Simulation summary

adsorbed B$_2$H$_6$ on clean Pnma NiSi(010), with b the shortest cell edge, molecular adsorbate, areal density 0.89 nm⁻² by RPBE (remark: the thin slab distorts; the surface is metastable, as it has a lower form; at best metastable, as a reacted form is lower in r2SCAN+rVV10; a bond of the surface opens) -> closest bonding distance of adsorbate H to surface Ni 1.63 Å
HI adsorbed on the clean NiAl(110) surface, molecular adsorbate, areal density 1.08 nm⁻² by rev-vdW-DF2 (remark: at best metastable, as a reacted form is lower in r2SCAN+rVV10) -> closest bonding distance of adsorbate H to surface Ni 1.83 Å
SiH$_3$(NiPr$_2$) on the bare nickel (111) surface, molecular adsorbate, areal density 1.20 nm⁻² by r2SCAN+rVV10 (remark: at best metastable, as a reacted form is lower in r2SCAN+rVV10) -> closest bonding distance of adsorbate H to surface Ni 1.90 Å, largest change in C-H bond length on adsorption 0.054 Å, largest change in C-N bond length on adsorption -0.024 Å, largest change in Si-N bond length on adsorption 0.022 Å